{"formula": "Sc₄TiSb₅", "case": "slab cut parallel to the (001) plane, thickness ≈ 14 Å, indexed as {100} in the underlying cubic cell, Y substituted for the outermost Sc", "xc": "v2-sregTM", "work function [eV]": 4.01}
{"formula": "Sc3RhNi2Sn3", "sg": "P-62m", "xc": "PET-OMat-S (machine-learned potential)", "elastic constant C44 [GPa]": 76.91, "Poisson's ratio (Hill average)": 0.280, "longitudinal speed of sound in a polycrystal [km/s]": 5.153, "transverse speed of sound in a polycrystal [km/s]": 2.846, "elastic Debye temperature [K]": 357.8}
{"formula": "Mg₂ScSbO₆", "sg": "R3, No. 146", "case": "neutral Sb-site vacancy, 40-atom supercell, referenced to the pure elements", "xc": "HSE06", "remark": "doubtful: it includes the strain energy of another functional's geometry", "defect formation energy [eV]": 13.24}
{"formula": "Sc4Rh7Ge6", "sg": "Im-3m", "case": "Hf substituting for Sc, 1 in 8", "xc": "r²SCAN+D3(BJ)+SOC", "density of states within about 0.4 eV of the Fermi level [states/eV per atom]": 0.395}